{"formula": "Si2N2O", "sg": "Cmc2_1", "case": "Cr incorporated on the Si sublattice, spin state with total moment 1 μB for defect charge +1 and 2 μB for defect charge 0", "xc": "DD-r2SCAN", "remark": "such values missed their lab check", "vertical transition energy for radiative electron capture, initial charge state +1 [eV]": 6.07, "vertical optical ionization energy, electron to the conduction band, initial charge state 0 [eV]": 7.74, "vertical transition energy for radiative hole capture, initial charge state 0 [eV]": 0.30, "vertical valence-band-to-defect transition energy, initial charge +1 [eV]": 1.97}